DFT results

amorphous-phase Ga$_2$O$_3$, Ga atom (neighbours O at 1.84, 1.85, 1.89 and 1.99 Å; nearest metal Ga at 2.69 Å; 2.05 Å from the defect) at an O vacancy holding one H (charge 0; as H on metal; the missing O was bonded to 3 Ga; nearest metals Ga at 1.8 Å, Ga at 2.0 Å, Ga at 2.1 Å, Ga at 3.2 Å and Ga at 3.4 Å) by LAK on r²SCAN geometries (remark: not checked against measurements; a learned potential made the glass; the isotropic part lacks core polarization; this form is never the stable one in HSE06) -> ⁶⁹Ga isotropic hyperfine coupling constant 470 MHz, ⁶⁹Ga hyperfine tensor eigenvalue closest to zero 438 MHz, intermediate-magnitude principal value of the ⁶⁹Ga hyperfine tensor 445 MHz, largest-magnitude principal value of the ⁶⁹Ga hyperfine tensor 528 MHz
amorphous Ga-Zn-O with Ga:Zn = 5:1, Ga atom (neighbours O at 1.85, 1.86, 1.91 and 1.96 Å; nearest metal Ga at 2.78 Å; 1.59 Å from the defect) at an O vacancy (charge +1; the missing O was bonded to 2 Ga and 1 Zn; nearest metals Ga at 1.6 Å, Ga at 1.7 Å, Zn at 2.2 Å, Ga at 2.9 Å and Ga at 3.2 Å) by r²SCAN (remark: not checked against measurements; a learned potential made the glass; this method's Ga and In couplings were 30 to 70% too small in two measured radicals; the isotropic part lacks core polarization; this form is never the stable one in HSE06) -> ⁶⁹Ga isotropic hyperfine coupling constant 860 MHz, ⁶⁹Ga hyperfine tensor eigenvalue closest to zero 825 MHz, intermediate-magnitude principal value of the ⁶⁹Ga hyperfine tensor 828 MHz, largest-magnitude principal value of the ⁶⁹Ga hyperfine tensor 926 MHz
amorphous Ga-Zn-O with Ga:Zn = 1:1, Ga atom (neighbours O at 1.84, 1.86 and 1.91 Å; H at 1.61 Å; nearest metal Ga at 2.86 Å; 1.55 Å from the defect) at an O vacancy holding one H (charge 0; as H on metal; the missing O was bonded to 2 Ga and 1 Zn; nearest metals Ga at 1.6 Å, Ga at 2.0 Å, Zn at 2.2 Å, Ga at 3.3 Å and Ga at 3.5 Å) by HSE06 on r²SCAN geometries (remark: not checked against measurements; a learned potential made the glass; it may ionize in a larger cell; this method's Ga and In couplings were 30 to 70% too small in two measured radicals; the isotropic part lacks core polarization; this form is never the stable one in HSE06) -> ⁶⁹Ga isotropic hyperfine coupling constant -102 MHz, ⁶⁹Ga hyperfine tensor eigenvalue closest to zero -86.0 MHz, intermediate-magnitude principal value of the ⁶⁹Ga hyperfine tensor -107 MHz, largest-magnitude principal value of the ⁶⁹Ga hyperfine tensor -112 MHz
amorphous Ga-Zn oxide (Ga:Zn = 2:1), Ga atom (neighbours O at 1.85, 1.86 and 1.92 Å; nearest metal Ga at 3.02 Å; 1.77 Å from the defect) with the most spin in its sphere at an O vacancy (charge +1; the missing O was bonded to 2 Ga and 2 Zn; nearest metals Ga at 1.8 Å, Zn at 2.1 Å, Ga at 2.4 Å, Zn at 2.5 Å and Ga at 3.4 Å) by HSE06 on r²SCAN geometries (remark: not checked against measurements; a learned potential made the glass; this method's Ga and In couplings were 30 to 70% too small in two measured radicals; the isotropic part lacks core polarization; this form is never the stable one in HSE06) -> ⁶⁹Ga isotropic hyperfine coupling constant 3110 MHz, ⁶⁹Ga hyperfine tensor eigenvalue closest to zero 3028 MHz, intermediate-magnitude principal value of the ⁶⁹Ga hyperfine tensor 3029 MHz, largest-magnitude principal value of the ⁶⁹Ga hyperfine tensor 3272 MHz
amorphous indium gallium zinc oxide with an atomic ratio of In:Ga:Zn = 2:3:1, Ga atom (neighbours O at 1.86, 1.87 and 1.93 Å; nearest metal Ga at 3.04 Å; 1.7 Å from the defect) with the most spin in its sphere at an O vacancy (charge +1; the missing O was bonded to 1 In and 2 Ga; nearest metals Ga at 1.7 Å, In at 2.1 Å, Ga at 2.6 Å, Ga at 2.6 Å and Ga at 3.4 Å) by LAK on r²SCAN geometries (remark: not checked against measurements; a learned potential made the glass; the isotropic part lacks core polarization; this form is never the stable one in HSE06) -> ⁶⁹Ga isotropic hyperfine coupling constant 2650 MHz, ⁶⁹Ga hyperfine tensor eigenvalue closest to zero 2573 MHz, intermediate-magnitude principal value of the ⁶⁹Ga hyperfine tensor 2576 MHz, largest-magnitude principal value of the ⁶⁹Ga hyperfine tensor 2801 MHz
amorphous indium gallium zinc oxide with an atomic ratio of In:Ga:Zn = 3:2:1, Ga atom (neighbours O at 1.80, 1.83 and 1.90 Å; nearest metal In at 2.95 Å; 2.37 Å from the defect) with the most spin in its sphere at an O vacancy (charge +1; the missing O was bonded to 1 In, 1 Ga and 1 Zn; nearest metals Zn at 2.1 Å, In at 2.4 Å, Ga at 2.4 Å, Ga at 2.6 Å and Zn at 3.2 Å) by r²SCAN (remark: not checked against measurements; a learned potential made the glass; this method's Ga and In couplings were 30 to 70% too small in two measured radicals; the isotropic part lacks core polarization; this form is never the stable one in HSE06) -> ⁶⁹Ga isotropic hyperfine coupling constant 1205 MHz, ⁶⁹Ga hyperfine tensor eigenvalue closest to zero 1143 MHz, intermediate-magnitude principal value of the ⁶⁹Ga hyperfine tensor 1144 MHz, largest-magnitude principal value of the ⁶⁹Ga hyperfine tensor 1328 MHz
amorphous indium gallium zinc oxide with an atomic ratio of In:Ga:Zn = 1:3:6, Ga atom (neighbours O at 1.81, 1.81 and 1.81 Å; nearest metal Ga at 2.73 Å; 1.76 Å from the defect) at an O vacancy (charge +1; the missing O was bonded to 2 Ga and 1 Zn; nearest metals Ga at 1.6 Å, Ga at 1.8 Å, Zn at 2.5 Å, Ga at 3.4 Å and Zn at 3.5 Å) by HSE06 on r²SCAN geometries (remark: not checked against measurements; a learned potential made the glass; this method's Ga and In couplings were 30 to 70% too small in two measured radicals; the isotropic part lacks core polarization; this form is never the stable one in HSE06) -> ⁶⁹Ga isotropic hyperfine coupling constant 526 MHz, ⁶⁹Ga hyperfine tensor eigenvalue closest to zero 469 MHz, intermediate-magnitude principal value of the ⁶⁹Ga hyperfine tensor 469 MHz, largest-magnitude principal value of the ⁶⁹Ga hyperfine tensor 640 MHz
amorphous InGaZnO4 of low density (4.75 g/cm³), Ga atom (neighbours O at 1.82, 1.83 and 1.88 Å; nearest metal In at 3.12 Å; 1.8 Å from the defect) with the most spin in its sphere at an O vacancy holding one H (charge 0; as H on metal; the missing O was bonded to 2 In and 1 Ga; nearest metals Ga at 1.8 Å, In at 2.2 Å, In at 2.4 Å, Ga at 3.3 Å and Zn at 3.3 Å) by r²SCAN (remark: not checked against measurements; a learned potential made the glass; it may ionize in a larger cell; this method's Ga and In couplings were 30 to 70% too small in two measured radicals; the isotropic part lacks core polarization; this form is never the stable one in HSE06) -> ⁶⁹Ga isotropic hyperfine coupling constant 2199 MHz, ⁶⁹Ga hyperfine tensor eigenvalue closest to zero 2147 MHz, intermediate-magnitude principal value of the ⁶⁹Ga hyperfine tensor 2149 MHz, largest-magnitude principal value of the ⁶⁹Ga hyperfine tensor 2302 MHz